crystal; symmetry; case; functional; result
Mg₄N₄Ti; P4̄3m; on the lattice of Mg4ZrN4; HSEsol; calculated min. direct gap 3.713 eV
hcp Ag; -; -; r²SCAN+D3(BJ); "N(E) within ~0.2 eV of E_F 0.277 states/eV per atom; mean Fermi velocity ⟨v_F⟩ 13.77 10⁵ m/s"
AgCl₂Li; P4/mmm; -; MACE-MPA-0+D3(BJ) (machine-learned potential); "modulus of rigidity (Hill average) 12.48 GPa; Hill-averaged Young's modulus 33.90 GPa; c11 55.60 GPa; c12 33.57 GPa; c13 29.90 GPa; c33 61.80 GPa"
Bi₂O₂Se; I4/mmm; -; HSE06@PBE; calculated min. direct gap 2.235 eV